DFT results

Formula  System  Theory  Remark  Result
AlH<sub>2</sub>(CH<sub>3</sub>O)/D0_23-ZrAl<sub>3</sub>(110) (Al-terminated)  -  detailed balance with unit sticking on rev-vdW-DF2  this method missed its lab check on binding energies  log10 k<sub>des</sub> (s⁻¹) at 200 °C -8.3; log10 k<sub>des</sub> (s⁻¹) at 300 °C -3.8; log10 k<sub>des</sub> (s⁻¹) at 400 °C -0.7
unsupported 6-cation-layer (111) slab cleaved from ferroelectric o-ZrO<sub>2</sub> (Pca21)  polar axis c, with 1 × (OH⁻ added on the positive face and H⁺ added on the negative face), doped with 2 La for Zr and 1 O vacancy per 46 Å² cell, dopants in the middle layers  r²SCAN+rVV10  not checked against measurements; the doped film is only metastable  mean change on doping in the bond vectors of cation layer 1, counted from the polarization's positive face 0.06 Å; mean change on doping in the bond vectors of cation layer 2, counted from the polarization's positive face 0.18 Å; mean change on doping in the bond vectors of cation layer 3, counted from the polarization's positive face 0.49 Å; mean change on doping in the bond vectors of cation layer 4, counted from the polarization's positive face 0.46 Å; mean change on doping in the bond vectors of cation layer 5, counted from the polarization's positive face 0.11 Å; mean change on doping in the bond vectors of cation layer 6, counted from the polarization's positive face 0.03 Å
amorphous SiO2 between Ru(0001) electrodes with 1.1 more O per nm²  Si atom (bonded to 3 O at 1.65 to 1.67 Å and 1 N at 1.65 Å; bonded to the added N; 5.4 Å into the amorphous SiO2 from the electrode's outer plane) at N on O's site (4.4 Å into the amorphous SiO2 from the electrode's outer plane) in a stack  r²SCAN ΔSCF  atoms' shifts narrowly missed their lab check; one small model of the interface; the oxide's binding energies are probably too high  Fermi-level-referenced Si 2p binding energy (calibrated with one measured line) 101.17 eV
amorphous In-Ga-Zn oxide (In:Ga:Zn = 2:1:2)  In atom (bonded to 6 O; 4.00 Å from the defect) at an O vacancy (charge 0; the missing O was bonded to 1 In, 1 Ga and 1 Zn; nearest metals Ga at 1.7 Å, Zn at 1.8 Å, Zn at 2.6 Å, In at 2.9 Å and Ga at 3.7 Å)  HSE06 on r²SCAN geometries  such values missed their lab check, which had only other elements; a learned potential made the glass  indium-115 quadrupolar coupling C_Q -181 MHz
Ir interstitial in a-Nb<sub>2</sub>O<sub>5</sub>  Fermi level at mid-gap  r2SCAN  not checked against measurements; a learned potential made the glass  thermodynamically stable charge state 3 e
amorphous In-Ga oxide (In:Ga = 2:1)  Ga atom (bonded to 5 O at 1.84 to 2.05 Å), defect-free, quenched sample 8  LAK on r²SCAN geometries  such values missed their lab check; a learned potential made the glass  NQCC C_Q for Ga-71 -11.1 MHz
amorphous phase of In-Ga-Zn-O with 1:3:6 cation stoichiometry  Zn atom (bonded to 5 O at 1.90 to 2.32 Å), defect-free, quenched sample 7  LAK on r²SCAN geometries  such values missed their lab check; a learned potential made the glass; the sign means little, as η is near 1  ⁶⁷Zn NQCC (C_Q) -13.8 MHz
Si<sub>3</sub>H<sub>8</sub>(a) → SiH<sub>3</sub>SiH<sub>2</sub>SiH<sub>2</sub>(a) + H(a) on Si-terminated Mo<sub>3</sub>Si(110) predosed to a coverage of 14.8 F atoms/nm²  1.35 nm² cell  RPBE//rev-vdW-DF2  the layer has a lower arrangement that the search missed; the surface itself rearranges; counts from the reactant's rearranged layer; the top may be too high, as its layer is in a higher form than the reactant's; may include a further rebuilding of the surface; any barrier to entering the layer is left out  apparent activation energy relative to the gas-phase reactant 1.58 eV